| Crystal | Space group | Case | Functional | Remark | Result |
|---|---|---|---|---|---|
| 4H-SiC | P63mc | interstitial W, 4H polytype, charge +1, spin 1/2, about C3v symmetry, nucleus: C with 4 Si at 1.88 to 2.00 Å and 1 W at 2.31 Å, 2.31 Å from the atom with the most spin, mean of 3 alike | HSE06 hybrid DFT | - | ¹³C Fermi contact term a -5.46 MHz; b(¹³C) (where A∥ = a + 2b) 0.31 MHz; N↑ − N↓ in the atom's Voronoi cell 0.008 electrons; PAW-sphere s spin population of the atom -0.001 electrons; p-orbital spin population in the atom's PAW sphere -0.004 electrons |
| C | Fd-3m | Al on C's site, charge 0, spin 1/2, about C3v symmetry, nucleus: C with 4 C at 1.50 to 1.56 Å, 1.5 Å from the atom with the most spin, mean of 3 alike | r2SCAN on HSE06 geometries | in a test radical the isotropic part was over 25% off the all-electron value | ¹³C Fermi contact term a -8.17 MHz; b(¹³C) (where A∥ = a + 2b) 3.06 MHz |
| beta-Si3N4 | P63/m | C on N's site next to C on N's site, charge -1, spin 1/2, on the N site with 3 Si at a mean 1.73 Å and the N site with 3 Si at a mean 1.73 Å, about C3h symmetry, nucleus: C with 3 Si at 1.78 Å, part of the defect and with the most spin, mean of 2 alike | PBEsol on HSE06 geometries | this charge is never the stable one | ¹³C Fermi contact term a 57.3 MHz; b(¹³C) (where A∥ = a + 2b) 35.6 MHz; N↑ − N↓ in the atom's Voronoi cell 0.380 electrons |
| β-Ga2O3 | C2/m | C on O's site next to interstitial H, charge 0, spin 1/2, on the O site with 3 Ga at a mean 1.91 Å, about Cs symmetry, nucleus: C with 1 H at 1.08 Å and 3 Ga at 1.91 to 2.09 Å, part of the defect and with the most spin | r2SCAN on HSE06 geometries | this charge is never the stable one; in a test radical the isotropic part was over 25% off the all-electron value | ¹³C Fermi contact term a 98.1 MHz; b(¹³C) (where A∥ = a + 2b) 61.2 MHz |
| α-quartz SiO₂ | P3₂21, #154 | pair made of Sn replacing Si and C replacing O, charge +1, spin 1/2, about C1 symmetry, nucleus: C with 2 O at 1.36 to 1.42 Å and 1 Si at 1.97 Å, part of the defect and with the most spin | HSE06 hybrid DFT | this charge is never the stable one | ¹³C Fermi contact term a 196 MHz; b(¹³C) (where A∥ = a + 2b) 77.4 MHz; N↑ − N↓ in the atom's Voronoi cell 0.721 electrons; PAW-sphere s spin population of the atom 0.040 electrons; p-orbital spin population in the atom's PAW sphere 0.393 electrons |
| Si | - | pair made of a F interstitial and a C interstitial, charge 0, spin 1/2, about Cs symmetry, nucleus: C with 3 Si at 1.79 to 1.87 Å, part of the defect and with the most spin | PBEsol on HSE06 geometries | sensitive to the k-mesh | ¹³C Fermi contact term a 25.8 MHz; b(¹³C) (where A∥ = a + 2b) 27.4 MHz; N↑ − N↓ in the atom's Voronoi cell 0.317 electrons |